Calculated properties

* alpha-alumina in R-3c, O vacancy complexed with a Zn-on-Al substitution (VO–ZnAl), charge -1, atom: Al with 5 O at 1.80 to 2.00 Å, 2.0 Å from the defect: HSE06 ΔSCF on r²SCAN geometries (remark: such values missed their lab check, which had only other elements) Al 2p XPS chemical shift relative to the defect-free host -0.59 eV
* wurtzite aluminum nitride in P6₃mc, C-on-Al substitution (CAl), charge -1, atom: Al with 4 N at 1.88 to 1.96 Å and 1 C at 2.21 Å, 2.2 Å from the defect: HSE06 ΔSCF on r²SCAN geometries (remark: such values missed their lab check, which had only other elements) Al 2p XPS chemical shift relative to the defect-free host -0.66 eV